DFT results

- Li2CuO2 [#12]: PBE+D3(BJ) (remark: doubtful: it includes the strain energy of another functional's geometry) E − E(Immm ordering) 195.9 meV per atom
- Sn3SiO8 [#65]: optB86b-vdW (remark: doubtful: it includes the strain energy of another functional's geometry) E − E(Immm ordering) -14.76 meV per atom
- Sn3GeO8 [#47]: PW91 (remark: doubtful: it includes the strain energy of another functional's geometry) E − E(Immm ordering) 18.25 meV per atom
- GeSi3O8 [#47]: revPBE (remark: doubtful: it includes the strain energy of another functional's geometry) E − E(Immm ordering) 10.52 meV per atom
- Ge3SiO8 [#65]: GGA-PBE E − E(Immm ordering) -2.671 meV per atom
- Pb3SeTe2 [#12], ordered, space group C2/m: GGA-PBEsol E − E(Immm ordering) -4.530 meV per atom